decomposition of surface-bound CH3CH2CH2C to surface-bound CH3CH2CHC and hydrogen adatom on Ir(100) | harmonic transition-state theory on r²SCAN+rVV10//rev-vdW-DF2 (remark: the same calculation in rev-vdW-DF2 missed its lab check on barriers) | log10 of the forward rate constant in s⁻¹ (200 °C): 7.6 | log10 of the forward rate constant in s⁻¹ (300 °C): 8.6 | log10 of the forward rate constant in s⁻¹ (400 °C): 9.3 | log10 of the backward rate constant in s⁻¹ (300 °C, per site at unit coverages): 5.9
the reaction Rh(CH2CHCHCH2)(Cp)* → Rh(CH2CHCCH2)(Cp)* + H* on Rh(111) precovered with 1.9 (Cp) per nm², 1.57 nm² cell | harmonic transition-state theory on r²SCAN+rVV10//rev-vdW-DF2 (remark: the same calculation in rev-vdW-DF2 missed its lab check on clean surfaces' barriers; an adsorbate's ring lies on the surface, and has nearly left its metal; an adsorbed state may be short-lived; DFT didn't follow the whole path; the slab's lower magnetic state isn't used; may be too fast, as any rise to the separated fragments isn't counted) | log10 of the forward rate constant in s⁻¹ (200 °C): 7.5 | log10 of the forward rate constant in s⁻¹ (300 °C): 8.3 | log10 of the forward rate constant in s⁻¹ (400 °C): 8.9
reaction Ru(acac)2(CO)2* → Ru(acac)(CO)2* + acac* on Al-terminated RuAl(100) precovered with 4.3 C2H5 per nm², 1.61 nm² cell, acac: acetylacetonate | harmonic transition-state theory on r²SCAN+rVV10//rev-vdW-DF2 (remark: the same calculation in rev-vdW-DF2 missed its lab check on clean surfaces' barriers; only an estimate, as no saddle converged; may be too fast, as any rise to the separated fragments isn't counted) | log10 of the forward rate constant in s⁻¹ (200 °C): 7.6 | log10 of the forward rate constant in s⁻¹ (300 °C): 9.0 | log10 of the forward rate constant in s⁻¹ (400 °C): 10.0
surface step SiH4* + F* → SiH3* + HF* on an Ru(0001) slab carrying 11.8 preadsorbed F atoms per nm², 1.02 nm² cell | harmonic transition-state theory on r²SCAN+rVV10//rev-vdW-DF2 (remark: the same calculation in rev-vdW-DF2 missed its lab check on clean surfaces' barriers; the barrier may be too high, as the path starts above the reactants' lowest state; only an estimate, as no saddle converged) | log10 of the forward rate constant in s⁻¹ (200 °C, per site at unit coverages): -2.3 | log10 of the forward rate constant in s⁻¹ (300 °C, per site at unit coverages): 0.4 | log10 of the forward rate constant in s⁻¹ (400 °C, per site at unit coverages): 2.3
reaction Sc(Me-amd)3* + H* → Sc(Me-amd)2* + HMe-amd* on Al/Sc-terminated Al3Sc(111) precovered with 6.9 H per nm², 2.03 nm² cell, HMe-amd: N,N'-dimethylacetamidine, Me-amd: N,N'-dimethylacetamidinate | harmonic transition-state theory on rev-vdW-DF2 (remark: this method missed its lab check on clean surfaces' barriers; the search may have missed a lower arrangement of the layer; the barrier may be too low, as DFT didn't follow the whole path; a lower path may have been missed; only an estimate, as no saddle converged; may be too fast, as any rise to the separated fragments isn't counted) | log10 of the forward rate constant in s⁻¹ (200 °C, per site at unit coverages): -0.1 | log10 of the forward rate constant in s⁻¹ (300 °C, per site at unit coverages): 2.2 | log10 of the forward rate constant in s⁻¹ (400 °C, per site at unit coverages): 3.9
elementary step SiH3N(CH3)2* → SiH2N(CH3)2* + H* on the Si termination of CoSi2(111) at 5.4 nm⁻² Co precoverage, 1.12 nm² cell | harmonic transition-state theory on RPBE//rev-vdW-DF2 (remark: an adsorbed state may be short-lived; it may split as it lands; no saddle was found on the path; may be too fast, as any rise to the separated fragments isn't counted) | log10 of the forward rate constant in s⁻¹ (200 °C): 13.0 | log10 of the forward rate constant in s⁻¹ (300 °C): 13.1 | log10 of the forward rate constant in s⁻¹ (400 °C): 13.1
fragmentation of acac* into CH3CCHC(CH3)O* and O* on the Al-terminated (100) surface of NiAl, acac: acetylacetonate | harmonic transition-state theory on r²SCAN+rVV10//rev-vdW-DF2 (remark: the same calculation in rev-vdW-DF2 missed its lab check on barriers) | log10 of the forward rate constant in s⁻¹ (200 °C): 10.5 | log10 of the forward rate constant in s⁻¹ (300 °C): 11.0 | log10 of the forward rate constant in s⁻¹ (400 °C): 11.3 | log10 of the backward rate constant in s⁻¹ (300 °C, per site at unit coverages): 0.8
the reaction Ni(CH2CHCH2)2* → Ni(CH2CHCH2)(CH2CHCH)* + H* on Ni/Si-terminated NiSi(010) (axes b < a < c) | harmonic transition-state theory on RPBE//rev-vdW-DF2 | log10 of the forward rate constant in s⁻¹ (200 °C): 3.4 | log10 of the forward rate constant in s⁻¹ (300 °C): 5.2 | log10 of the forward rate constant in s⁻¹ (400 °C): 6.4 | log10 of the backward rate constant in s⁻¹ (300 °C, per site at unit coverages): 3.4 | log10 of the reaction probability per collision from the gas (300 °C): -0.1
surface reaction SiH2Cl2* → SiH2Cl* + Cl* over Si-terminated NiSi2(111) with a preadsorbed Cl density of 8.7 per nm², 1.15 nm² cell | harmonic transition-state theory on optB88-vdW//rev-vdW-DF2 (remark: the same calculation in rev-vdW-DF2 missed its lab check on clean surfaces' barriers; the surface itself rearranges; the barrier may be too high, as the path starts above the reactants' lowest state; the layer rearranges into a higher form than its reference, and a lower one may exist) | log10 of the forward rate constant in s⁻¹ (200 °C): -22.1 | log10 of the forward rate constant in s⁻¹ (300 °C): -16.3 | log10 of the forward rate constant in s⁻¹ (400 °C): -12.2
the reaction AlI3* → AlI2* + I* on Al/Cu-terminated η2-CuAl(001) (axes b < c < a) | harmonic transition-state theory on optB88-vdW//rev-vdW-DF2 (remark: the same calculation in rev-vdW-DF2 missed its lab check on barriers) | log10 of the forward rate constant in s⁻¹ (200 °C): 11.4 | log10 of the forward rate constant in s⁻¹ (300 °C): 11.6 | log10 of the forward rate constant in s⁻¹ (400 °C): 11.8 | log10 of the backward rate constant in s⁻¹ (300 °C, per site at unit coverages): 10.8 | log10 of the reaction probability per collision from the gas (300 °C): 0.0
elementary reaction cyclo[C(CH3)CH2CH2CH2CH]_ads → cyclo[C(CH3)CH2CH2CHCH]_ads + H_ads over Si-terminated ZrSi2(021) (axis setting c < a < b) | harmonic transition-state theory on optB88-vdW//rev-vdW-DF2 (remark: the same calculation in rev-vdW-DF2 missed its lab check on barriers) | log10 of the forward rate constant in s⁻¹ (200 °C): 3.9 | log10 of the forward rate constant in s⁻¹ (300 °C): 5.5 | log10 of the forward rate constant in s⁻¹ (400 °C): 6.7 | log10 of the backward rate constant in s⁻¹ (300 °C, per site at unit coverages): 2.1 | log10 of the reaction probability per collision from the gas (300 °C): -3.5
splitting of SiF3CH3* into CH3* + SiF3* on the mixed silicon/titanium-terminated Ti5Si3(0001) surface | harmonic transition-state theory on rev-vdW-DF2 (remark: this method missed its lab check on barriers; the program warned about an electronic state) | log10 of the forward rate constant in s⁻¹ (200 °C): 3.1 | log10 of the forward rate constant in s⁻¹ (300 °C): 4.9 | log10 of the forward rate constant in s⁻¹ (400 °C): 6.1 | log10 of the backward rate constant in s⁻¹ (300 °C, per site at unit coverages): -3.9 | log10 of the reaction probability per collision from the gas (300 °C): -0.5